| Crystal | Case | Theory | Remark | Result |
|---|---|---|---|---|
| bare monoclinic-phase HfO₂ (1̄11) substrate | F atom (bonded to Si, and to Hf of the surface; F-Si 1.68 Å, F-surface Hf 2.32 Å) of intact adsorbed SiF4, surface coverage 0.76 nm⁻² | HSE06 ΔSCF on r²SCAN+rVV10 geometries | its lab check passed, but had no case like this; at best metastable, as a reacted form is lower | F 1s binding energy (referenced to the vacuum level of the adsorbate-free surface, calibrated to one measured line) 692.01 eV |
| bare W(110) | F atom (bonded to W; F-W 1.87 Å) of intact adsorbed WF6, coverage 0.88 per nm² | r²SCAN ΔSCF on r²SCAN+rVV10 geometries | its lab check passed, but had no case like this; at best metastable, as a reacted form is lower; a charge-transfer final state, so the main line may lie higher | F 1s binding energy (referenced to the Fermi level, calibrated to one measured line) 683.81 eV |